rhenium aluminum silicide (ReAlSi) (space group P4/nmm) was studied in r²SCAN, where its modulus of rigidity (G) equals 182.2 GPa and its Young's modulus equals 430 GPa.